DFT results

At the r²SCAN on HSE06 geometries level, a W dopant on a Hf site in monoclinic HfO₂ [P2₁/c] (charge -1, spin 3/2, about C1 symmetry) shows a summed spin population Σρ(Hf) of 0.15 electrons, a summed spin population Σρ(O) of 0.65 electrons and a summed spin population Σρ(W) of 2.20 electrons.